AlN [P63mc] (wurtzite structure, in hydrostatic tension) was studied in r²SCAN, where its distance between the Al-N neighbours that the load stretches most (at 10% mean linear strain) equals 2.093 Å, its distance between the Al-N neighbours that the load stretches most (at 12% mean linear strain) equals 2.134 Å, its distance between the Al-N neighbours that the load stretches most (at 13% mean linear strain) equals 2.156 Å, its distance between the Al-N neighbours that the load stretches most (at 13.5% mean linear strain) equals 2.192 Å and its distance between the Al-N neighbours that the load stretches most (at 13.8% mean linear strain) equals 2.230 Å.